- BiAu3Ca2 (Pmm2, orthorhombic): r²SCAN R(450 nm) 42 %, R(550 nm) 39 %, R(633 nm) 54 %, R(650 nm) 57 %
- Pt2CaNaP2 (Pmc21, orthorhombic): r²SCAN R(450 nm) 40 %, R(550 nm) 42 %, R(633 nm) 43 %, R(650 nm) 43 %
- Y3SbP2 (P-3m1, trigonal): r²SCAN R(450 nm) 35 %, R(550 nm) 40 %, R(633 nm) 40 %, R(650 nm) 39 %
- Hf5ZrZn4 (P4/mmm): r²SCAN R(450 nm) 55 %, R(550 nm) 55 %, R(633 nm) 55 %, R(650 nm) 55 %
- AlZn2Cu8 (Immm, orthorhombic): r²SCAN R(450 nm) 50 %, R(550 nm) 75 %, R(633 nm) 87 %, R(650 nm) 88 %
- Pd3AuGa4 (R3): r²SCAN R(450 nm) 58 %, R(550 nm) 62 %, R(633 nm) 61 %, R(650 nm) 61 %
- InZn2Cu (P21/m, monoclinic): r²SCAN R(450 nm) 82 %, R(550 nm) 83 %, R(633 nm) 79 %, R(650 nm) 79 %
- Pt4Mg3Ge4 (Immm, orthorhombic): r²SCAN R(450 nm) 53 %, R(550 nm) 58 %, R(633 nm) 57 %, R(650 nm) 57 %
- Sn4ZnPd3Ba2 (P-4m2, tetragonal): r²SCAN R(450 nm) 42 %, R(550 nm) 57 %, R(633 nm) 62 %, R(650 nm) 62 %
- YAu2Zn4 (P42/mnm): r²SCAN R(450 nm) 63 %, R(550 nm) 62 %, R(633 nm) 64 %, R(650 nm) 64 %
- Rh2DySi2 (I4/mmm, tetragonal): r²SCAN R(450 nm) 41 %, R(550 nm) 55 %, R(633 nm) 57 %, R(650 nm) 58 %
- TaTl2Na3Se6 (C2/m, monoclinic): r²SCAN+rVV10 R(450 nm) 23 %, R(550 nm) 26 %, R(633 nm) 33 %, R(650 nm) 35 %
- Sc2MgS3 (Pnma, orthorhombic): r²SCAN R(450 nm) 4 %, R(550 nm) 29 %, R(633 nm) 53 %, R(650 nm) 56 %
- AlZn4Sr5 (P4/mmm, tetragonal): r²SCAN R(450 nm) 62 %, R(550 nm) 62 %, R(633 nm) 60 %, R(650 nm) 59 %
- SnRhAs (P21/c, monoclinic): r²SCAN R(450 nm) 51 %, R(550 nm) 47 %, R(633 nm) 44 %, R(650 nm) 44 %
- Ag2Au3Ge (Cmmm): r²SCAN R(450 nm) 63 %, R(550 nm) 70 %, R(633 nm) 76 %, R(650 nm) 76 %
- AuPd3Yb2Si4 (P-4m2, tetragonal): r²SCAN R(450 nm) 43 %, R(550 nm) 53 %, R(633 nm) 60 %, R(650 nm) 60 %
- TiKS2 (R-3m, rhombohedral): r²SCAN R(450 nm) 24 %, R(550 nm) 19 %, R(633 nm) 17 %, R(650 nm) 16 %
- NbTi2C2 (C2/c, monoclinic): r²SCAN R(450 nm) 43 %, R(550 nm) 46 %, R(633 nm) 50 %, R(650 nm) 51 %
- La2Au3Al (Pmm2): r²SCAN R(450 nm) 45 %, R(550 nm) 53 %, R(633 nm) 59 %, R(650 nm) 60 %
- Ti5NbGa4 (P4/mmm): r²SCAN R(450 nm) 52 %, R(550 nm) 54 %, R(633 nm) 58 %, R(650 nm) 58 %
- LaCoGa (P21/c): r²SCAN R(450 nm) 47 %, R(550 nm) 50 %, R(633 nm) 50 %, R(650 nm) 50 %
- Zn3Ni4 (R-3, rhombohedral): r²SCAN R(450 nm) 47 %, R(550 nm) 59 %, R(633 nm) 63 %, R(650 nm) 63 %
- ZnVZr2 (P4/mmm, tetragonal): r²SCAN R(450 nm) 49 %, R(550 nm) 49 %, R(633 nm) 51 %, R(650 nm) 52 %